[r2SCAN] β-Si3N4 in P63/m, #176, Au_Si, in its lowest form at each charge (remark: not checked against measurements): relaxation volume at charge -2, Fermi level at the top of the valence band = 14.8 Å3, Ω_rel for q = -2 with E_F at the conduction-band minimum = 10.2 Å3
[ωB97M-V//ωB97X-D3(BJ)] gas-phase dissociation RhCp(CO)(PH3)⁺ → RhCp(CO)⁺ + PH3 (remark: not checked against measurements): 0 K dissociation energy = 1.98 eV
[r2SCAN+rVV10] bilayer of α-In2Se3 (fourfold side up) on α-In2Se3 (fourfold side down) midway between AbBcA BaCcB and AbBcA CbAaC stacking, at -1% biaxial strain, sites lettered from the bottom, anions in capitals (remark: not checked against measurements; a layer's own planes slip at some shifts, so it may keep its form only by symmetry): E − E(AbBcA BaCcB) = 20.35 meV per unit cell, interlayer separation measured between the facing planes of atoms = 3.232 Å
[LC-ωPBE-D3(BJ)/SMD//B3LYP-D4] Si–O bond scission by HF(aq) in the Si(OH)3-OB(OH)2 cluster model of borosilicate glass, 3 further explicit waters, etchant at 1 mol/L, associative path (remark: this method missed its lab check): free energy of the pre-reaction complex with respect to the isolated reactants at 25 °C = 12.1 kJ mol⁻¹, Gibbs energy of activation Δ‡G for TS1 measured from the isolated reactants (formation of the Si-F bond, 25 °C) = 65.7 kJ mol⁻¹, relative Gibbs energy of intermediate 1 (adduct, 25 °C, separated reactants = 0) = 32.4 kJ mol⁻¹, Gibbs free energy of the second intermediate (adduct) relative to the separated reactants at 25 °C = 34.3 kJ mol⁻¹, Gibbs energy ΔG of the post-reactive complex relative to the reactants at infinite separation (25 °C) = 2.6 kJ mol⁻¹